{"formula": "vacant O site in amorphous In₂O₃", "case": "averaged across sites", "xc": "DD-PBE0", "remark": "a learned potential made the glass; not checked against measurements; leaves out sites that trap nothing, so probably too deep for the whole film; some of its traps are shallow in r2SCAN, and may ionise in a larger cell", "transition level (0/2+) below E_c [eV]": -0.28, "trap depth below E_C of the (+2/0) level, after any downhill migration hop in each charge state [eV]": -0.51, "+2/0 charge transition level below the conduction-band edge, without any site change between charge states [eV]": -0.18}
{"formula": "pristine Mo(110)", "case": "reaction Ru(dmbd)(CO)3 → Ru(CO)3* + dmbd* (Ru(dmbd)(CO)3 = tricarbonyl(2,3-dimethylbutadiene)ruthenium), surface cell area 1.12 nm², p = 10 Pa", "xc": "transition-state theory on r²SCAN+rVV10", "remark": "this method missed its lab check on sticking probabilities; from a constrained structure, not a true saddle; with estimated vibrations", "log10(r_net / s⁻¹) per site at 150 °C, competing reactions neglected": 2.1, "log10(r_net / s⁻¹) per site at 250 °C, competing reactions neglected": 3.9, "log10(r_net / s⁻¹) per site at 350 °C, competing reactions neglected": 4.0, "log10(r_net / s⁻¹) per site at 450 °C, competing reactions neglected": 3.9}
{"formula": "amorphous phase of In-Ga-Zn-O with 3:1:1 cation stoichiometry", "case": "O atom (bonded to 3 In and 1 Zn; 3.65 Å from the defect) at an O vacancy holding one H (charge +1; as H on metal; the missing O was bonded to 3 In and 1 Ga; nearest metals Ga at 2.0 Å, In at 2.3 Å, In at 2.4 Å, In at 2.5 Å and In at 2.9 Å)", "xc": "DFT-r2SCAN", "remark": "such values missed their lab check; a learned potential made the glass", "nuclear quadrupole coupling constant C_Q of ¹⁷O [MHz]": 2.33, "electric field gradient asymmetry parameter": 0.83}
{"formula": "dissociation of SiI₂N(C(CH₃)(NCH₃))(CH₃)* into Me-amd* and SiI₂* on Co/Si-terminated CoSi(100)", "case": "Me-amd: N,N'-dimethylacetamidinate", "xc": "harmonic transition-state theory on RPBE//rev-vdW-DF2", "remark": "further bonds break past the saddle", "log10(k_f/s⁻¹) at 200 °C": 12.3, "log10(k_f/s⁻¹) at 300 °C": 12.5, "log10(k_f/s⁻¹) at 400 °C": 12.6, "base-10 logarithm of the per-site reverse rate constant in s⁻¹ at 300 °C and unit coverages": 1.0}
{"formula": "CO on Si-CH₃-terminated α-cristobalite SiO₂(101) (4.9 Si-CH₃ per nm²)", "case": "coverage 0.61 per nm², reacted: C2H3O (with CH3 from the surface, on Si)", "xc": "HSE06-D3//r²SCAN+rVV10", "remark": "not checked against measurements; other products may be lower", "E_ads for reactive adsorption from the gas phase (negative if exothermic) [eV]": -0.17}
{"formula": "monoclinic HfO₂, space group P21/c, doped with barium (3.12% of cation sites) and containing 1.56% compensating oxygen vacancies", "case": "coherent with the (001) plane of the polar phase at -3% biaxial strain, in its own most stable orientation, one SQS supercell (Hf₃₁BaO₆₃)", "xc": "DFT (LDA)", "remark": "not checked against measurements", "orientationally averaged static dielectric constant, clamped cell": 16.8, "static κ normal to the film at fixed strain, long axis out-of-plane, 2-fold axis in-plane": 14.8, "mean optical dielectric constant": 5.05, "lowest principal static dielectric constant at constant strain": 14.4, "intermediate principal static dielectric constant at constant strain": 17.6, "largest principal static dielectric constant at fixed strain": 18.3}
{"formula": "a-Si₃N₄ with 4.3 NH₂/nm² and 4.3 NH/nm²", "case": "dimethylbis(methylcyclopentadienyl)hafnium adsorbed on a full inhibitor layer of acetylacetone (enol) (bound by Hacac + NH2* → C5H7O2* + NH3; 3.4 per nm²), less one molecule per cell,, surface cell area 1.16 nm², p = 10 Pa", "xc": "transition-state theory on rev-vdW-DF2//r²SCAN+rVV10", "remark": "not checked against measurements; one patch of a glass that a learned potential made; the slab has a lower form; with estimated vibrations", "log10 θ_eq of the intact molecule at 250 °C, neglecting reactions": -7.6}
{"formula": "NiSi", "sg": "Pnma, no. 62", "case": "point defect Mo_Si", "xc": "PBEsol on r²SCAN geometries", "remark": "not checked against measurements", "heat of solution of molybdenum (references: bulk Mo and bulk Si) [eV]": 3.00}
{"formula": "one H2 molecule on free-standing graphene with a divacancy whose 4 rim atoms are replaced by O", "xc": "HSE06-D3(BJ) on r²SCAN+rVV10 geometries", "remark": "r2SCAN+rVV10 missed its lab check on the few such cases measured; partly strain, at r2SCAN+rVV10's lattice constant", "energy of the penetration transition state with respect to the free gas [eV]": 2.10, "E_a for membrane permeation (from the physisorbed state) [eV]": 2.17}
{"formula": "gas-phase dissociation LiMe → Li + CH3", "xc": "ωB97M-V//ωB97X-D3(BJ)", "remark": "not checked against measurements", "bond dissociation energy (BDE) at 0 K [eV]": 2.12}
{"formula": "interfacial Ni in the Mo(110)/SiO₂(0001) coincidence interface (crystalline SiO₂, α-quartz structure, O-terminated)", "case": "substituting on the most open Mo site, one solute atom per 1.19 nm², matched at 17:6 surface cells, rotated by 4.7°, SiO₂ strained by -0.9% and -4.3%", "xc": "DFT-r2SCAN", "remark": "not checked against measurements; an idealized interface, with no sites tried inside the SiO2; the partner has distorted", "ΔE_seg (bulk Mo substitutional reference, negative = exothermic segregation) [eV]": 0.06}
{"formula": "a single Mn adatom on Al(111)", "xc": "transition-state theory on r²SCAN+rVV10", "remark": "this method missed its lab check on barriers; only a scale, as the barrier is under 3 kT", "rate constant k_hop(25 °C) per path, easiest direction [s⁻¹]": 5.3e+11, "rate constant k_hop(100 °C) per path, easiest direction [s⁻¹]": 7e+11, "rate constant k_hop(250 °C) per path, easiest direction [s⁻¹]": 9.7e+11, "rate constant k_hop(400 °C) per path, easiest direction [s⁻¹]": 1.2e+12}
{"formula": "homoepitaxial Ru adatom at the A step of Ru(0001) (square microfacet, Zn in every third edge site)", "xc": "transition-state theory on RPBE with PBEsol's prefactor", "remark": "the same calculation in r2SCAN+rVV10 missed its lab check on barriers; the adatom is metastable, as it's lower once it enters or rearranges the surface; the added element's arrangement is assumed", "hopping rate per path for step descent at 25 °C [s⁻¹]": 0.00040, "hopping rate per path for step descent at 100 °C [s⁻¹]": 0.59, "hopping rate per path for step descent at 250 °C [s⁻¹]": 2500, "hopping rate per path for step descent at 400 °C [s⁻¹]": 250000}
{"formula": "polar orthorhombic HfO₂ (space group 29) with cation-site Ca at 9.38% and compensating O vacancies on 4.69% of the O sublattice", "case": "fully relaxed, single Hf₂₉Ca₃O₆₁ SQS", "xc": "r²SCAN+rVV10", "remark": "the polar phase is strongly distorted; a more distorted form of the stress-free polar phase is lower", "average Born effective charge of Ca [e]": 2.53, "average Born effective charge of Hf [e]": 5.11, "average Born effective charge of O [e]": -2.55}
{"formula": "amorphous InGaZnO₄", "case": "In atom (bonded to 5 O; 3.80 Å from the defect) at an O vacancy (charge +2; the missing O was bonded to 1 In, 1 Ga and 2 Zn; nearest metals Ga at 2.0 Å, Zn at 2.1 Å, Zn at 2.2 Å, In at 2.4 Å and Ga at 3.5 Å)", "xc": "LAK on r²SCAN geometries", "remark": "such values missed their lab check, which had only other elements; a learned potential made the glass", "¹¹⁵In quadrupole coupling C_Q (eQV_zz/h) [MHz]": -150}
{"formula": "gaseous GaOF", "case": "name: fluorooxogallium", "xc": "ωB97X-D3(BJ)", "harmonic vibrational frequency of mode 1 of 4 (ascending order) [cm^-1]": 192, "harmonic vibrational frequency of mode 2 of 4 (ascending order) [cm^-1]": 192, "harmonic vibrational frequency of mode 3 of 4 (ascending order) [cm^-1]": 709, "harmonic vibrational frequency of mode 4 of 4 (ascending order) [cm^-1]": 980}